At the LAK level, the La-Au-Ga compound LaAuGa₃ (I4mm) shows an energy of formation of -0.68 eV/atom.